We ran rev-vdW-DF2 on CdI2-type FeI2 (+2% biaxial strain in the (0001) plane) and found that its density of states within about 0.4 eV of the Fermi level is 1.024 states/eV per atom, its largest spin moment on one atom is 3.352 μB, its energy relative to the unstrained cell is 4.978 meV/atom and its mean in-plane stress, positive in tension is 1.244 GPa. Experiment gives unstrained FeI2 (CdI2 type, P-3m1) an ordered moment of 3.7 μB (for Fe). When CuGaSi in P42/mmc, tetragonal is calculated with revPBE (remark: doubtful), the density of states within about 0.4 eV of the Fermi level is 0.316 states/eV per atom. We ran DFT-PBEsol on spinel CuCo2S4 and found that its density of states within about 0.4 eV of the Fermi level is 0.483 states/eV per atom. When AlCo6Ge3Si3 in P-6m2, hexagonal (at 3 GPa) is calculated with RPBE (remark: doubtful: the average over energy may be far from the value at the Fermi level itself, and can even change the other way), the density of states within about 0.4 eV of the Fermi level is 0.533 states/eV per atom. When Fe5CoTe6 in P-3m1, trigonal is calculated with DFT-r2SCAN, the density of states within about 0.4 eV of the Fermi level is 0.869 states/eV per atom, the spin polarisation near the Fermi level is -48.18 % and the largest spin moment on one atom is 2.588 μB. When Ag7In5 in Imm2, orthorhombic is calculated with revTPSS, the density of states within about 0.4 eV of the Fermi level is 0.254 states/eV per atom. When GeBiTe2 in R-3m, rhombohedral (P2/m order with 50% unlike pairs) is calculated with DFT-PBE, the density of states within about 0.4 eV of the Fermi level is 0.506 states/eV per atom and the energy relative to the R-3m order is 0.018 meV/atom. When Sc12MnCoTe4 in P-62m (at 8 GPa) is calculated with DFT-PBEsol, the density of states within about 0.4 eV of the Fermi level is 0.960 states/eV per atom.